DFT results

PtGa15Ge4Sb8Te4 [Cm, No. 8] by r2SCAN+rVV10 → density 5.77 g/cm³, energy above competing phases 84 meV/atom, cohesive energy 3.32 eV/atom, states at Fermi level 0.08 per eV per atom
Mg30CoMnO32 [P4/mmm] by r2SCAN+U (remark: the magnetic order is undecided) → net magnetic moment 0.03 μB/atom
Be16Si16As16P15N [P1, No. 1] by r2SCANh → net magnetic moment 0.00 μB/atom
LaMnO(AsO4) [P-1] by r2SCAN meta-GGA → shear modulus 19 GPa, Young's modulus 53 GPa
Ba3HgIn [Cmcm] by r2SCAN+rVV10 → bulk modulus 18 GPa
YZr5N4 [C2/m, No. 12] by r2SCANh → computed band gap 0.00 eV
K3TcN3 [P21/c], interstitial H by the study of a defect (r2SCAN, against HSE06's band edges) → formation energy of interstitial H⁺ at the valence-band top -0.08 eV, defect's formation energy in mid-gap, under the growth that favours it 1.09 eV
PrIr2Zn4 [P42/mnm, No. 136] by r2SCAN meta-GGA → volume 17.1 Å³/atom
SrGe7P10 [P1] by DD-r2SCANH with spin-orbit coupling → excess of the least direct gap over the band gap by DD-r2SCANH 0.24 eV
Ge3P4(100) surface [P-43m, No. 215] by HSE06, as a correction to r2SCAN+rVV10 → ionisation energy by HSE06 5.41 eV, electron affinity by HSE06 4.69 eV
YZr2N2 [Immm, No. 71] by r2SCAN meta-GGA → formation energy -1.57 eV/atom
Cd4BeSe5 [I-4, No. 82], neutral vacancy on the Se sublattice, μ_Se at the Se-rich limit by r2SCAN+rVV10 → formation energy 2.73 eV
pyrochlore gadolinium hafnate by r2SCAN+U, at the ground state's structure → estimated depth of Ce³⁺'s 5d level below the conduction band -0.33 eV
n = 2 Ruddlesden–Popper Sr3Ti2O7(001) surface by r2SCAN meta-GGA (remark: on (001), next to O and Sr) → barrier to splitting adsorbed H2 in r2SCAN 0.30 eV, energy of H2's fragments side by side in r2SCAN 0.19 eV, transition-state energy for splitting H2 in r2SCAN 0.22 eV
BaSrTi2O6 (BST50) [I4mm, No. 107], Ba-on-Ti antisite by the study of a defect in HSE06 (with r2SCAN's lattice and size correction) → defect's acceptor level by HSE06, above the valence-band top 1.47 eV, defect's deepest level by HSE06, from the nearer band edge 1.47 eV
Ti4Ta2C5(131) surface [C2/m, No. 12] by r2SCAN meta-GGA (remark: on (131), O next to Ta, H to C and Ta) → barrier to splitting adsorbed H2O in r2SCAN 0.42 eV, transition-state energy for splitting H2O in r2SCAN -0.37 eV
NbCu2 [Immm] by r2SCAN meta-GGA → formation energy 0.11 eV/atom
Ca8CoSi8F48 [P1, No. 1] by r2SCAN meta-GGA → density 2.79 g/cm³, cohesive energy 5.19 eV/atom
Zr5Ti7O24(010) surface [Pc, No. 7] by r2SCAN meta-GGA → surface energy 1.52 J/m2
Rb2SnSb2Se6 [P-3, No. 147] by r2SCAN meta-GGA → formation energy -0.72 eV/atom
Y3Zn7Ga4 [C2/m, No. 12], Ar at an interstitial site by r2SCAN meta-GGA → volume that one added Ar atom takes up 48.1 Å³, change of the cell's net moment with one Ar atom added 0.00 μB
CrMn8Ni9Al18 [C2/m, No. 12] by r2SCAN meta-GGA → bulk modulus 121 GPa
SnNb(PO4)3 [R3, No. 146], spin polarisation off by r2SCANh → formation energy -2.46 eV/atom
Ba2CuScO4(101) surface [P4/mmm, No. 123] by r2SCAN meta-GGA → surface energy 0.89 J/m2